DFT results

Compound  Space group  System  Method  Remark  Effective mass of electrons [m_e]
zirconium molybdate  C2/m  -  vdW-DF-cx  -  0.96
Ba2SrTi3O9  Amm2  -  DFT-PBEsol  -  0.66
C₇H₇NO₂S₄  P2₁/c  -  r²SCAN+D3(BJ)  doubtful  3.61
cadmium tin oxide (CdSnO₂)  Pmm2  under an applied pressure of 4 GPa  r²SCAN+D3(BJ)  -  0.31
cubic perovskite strontium metasilicate  -  -  GAM  -  0.29
calcium zirconium oxide (Ca₄Zr₃O₁₀)  I4/mmm  under an applied pressure of 6 GPa  DFT-PBEsol  -  0.51
strontium bismuth oxide (SrBiO₃)  P2₁/c  +3% (010) biaxial strain  optB88-vdW  -  0.40
lead thiosilicate  Ama2  -  AM05  -  0.85